formula	system	functional	remark	segregation energy from its most stable site in bulk Ru (negative if bound) (most stable site) [eV]
Co at the (11-22)[1-100] symmetric tilt grain boundary in hcp Ru	1.06 solute atoms per nm²	PBEsol	the same calculation in r2SCAN missed its lab check	-0.10